Formula, System, Theory, Remark, Activation energy of the vacancy hop relative to that of Ni itself (difference in barriers minus vacancy binding) [eV]
substitutional zinc on an nickel site in a-Ni55W45, average over sites, RPBE on r2SCAN geometries, the same calculation in r2SCAN missed its lab check; a learned potential made the glass; some hops end in hardly any well; only 1 site gave a value; sites were chosen for an easy hop of the host's atom, 0.09
substitutional lithium on an nickel site in a-Ni50Zr50, average over sites, PBEsol on r2SCAN geometries, the same calculation in r2SCAN missed its lab check; a learned potential made the glass; only 1 site gave a value; sites were chosen for an easy hop of the host's atom, -0.31
Pd on Ni's site in amorphous Ni55W45, mean over sites, RPBE on r2SCAN geometries, the same calculation in r2SCAN missed its lab check; a learned potential made the glass; some hops end in hardly any well; only 2 sites gave a value; sites were chosen for an easy hop of the host's atom, -0.09
Be on Ni's site in amorphous Ni50Zr50, mean over sites, RPBE on r2SCAN geometries, the same calculation in r2SCAN missed its lab check; a learned potential made the glass; only 2 sites gave a value; sites were chosen for an easy hop of the host's atom, 0.13